At the r2SCAN level, BiPdSbO₆ in P-31c, No. 163 (300 K) shows a frequency below which heat is carried in 100 nm grains (50%) of 78 cm-1 and a frequency below which heat is carried in 100 nm grains (90%) of 261 cm-1.
At the r2SCAN+U level, NiSn(PO₄)₂ in P2₁/m, No. 11 (600 K) shows a frequency below which heat is carried in 100 nm grains (50%) of 73 cm-1 and a frequency below which heat is carried in 100 nm grains (90%) of 181 cm-1.